Calculated properties

We ran MACE-MPA-0 (machine-learned potential) on Nb2Mn3Ge in P63/mmc and found that its K0 is 163 GPa.
When hexagonal magnesium nickel arsenide (Mg₂Ni₃As) in P6₃/mmc, #194 is calculated with DFT-PBEsol, the K0 is 133 GPa.